DFT results

Compound, Symmetry, Functional, Result
monoclinic C₈H₉F₂N₃O₄, "P2₁, no. 4", r²SCAN+rVV10 shifted to the HSE06 gap, onset of direct absorption at 1 per μm 4.50 eV; calculated onset above band gap 0.00 eV; onset of direct absorption at 10 per μm 4.61 eV; direct absorption at 589 nm 0.00 per μm; efficiency of an ideal solar cell 0.5 μm thick by direct absorption 0.0 %
rhombohedral Ba₆W₂ON₆, "R3̄, no. 148", r2SCAN, volume 22 Å³ per atom
monoclinic C₁₁H₁₆N₂O₄S, "P2₁, no. 4", r²SCAN+rVV10, electron mass (along b) 7.7 m_e
CsPb2CrBr8, P-1, r²SCAN+U+rVV10, mean Bader charge (Cs) 0.87 e; mean Bader charge (Pb) 1.21 e; mean Bader charge (Cr) 1.49 e; mean Bader charge (Br) -0.60 e
rhombohedral Cs₅Rb₃Cl₈, "R3̄m, no. 166", r²SCAN+rVV10, formation energy -2.3 eV per atom
monoclinic Na₂CaNpO₄, "P2/m, no. 10", r2SCAN, calculated band gap 1.1 eV
tetragonal ScTi₂In₄, "I4/mmm, no. 139", r2SCAN, states at the Fermi level per eV per atom of its element (Sc 3d) 0.76; states at the Fermi level per eV per atom of its element (Ti 3d) 1.13; states at the Fermi level per eV per atom of its element (In 5s) 0.019; states at the Fermi level per eV per atom of its element (In 5p) 0.18
tetragonal HfZrON₂, "I4mm, no. 107", r2SCAN, nearest neighbours (Hf–O) 1.94 Å; nearest neighbours (Zr–O) 1.96 Å; nearest neighbours (Hf–N) 2.14 Å
cubic Ba₂InRhO₆, "Fm3̄m, no. 225", r2SCAN, permittivity at 633 nm (ε1) 5.1; permittivity at 633 nm (ε2) 4.6
tetragonal Mg₅Ag₄Ga, "P4/mmm, no. 123", r2SCAN, colour CIELAB (L*) 92; colour CIELAB (a*) -3; colour CIELAB (b*) 1; colour CIELAB (C*) 3
Hf5FeSn3, P63/mcm, r2SCAN, field gradient Vzz (Fe) -3.47 ×10²¹ V/m²; field gradient's asymmetry (Fe) 0.00; field gradient Vzz (Sn) -9.50 ×10²¹ V/m²; field gradient's asymmetry (Sn) 0.69
CaAuZn4, Cmcm, r2SCAN, interband ε2 (3 eV) 5.4; interband ε2 (5 eV) 4.4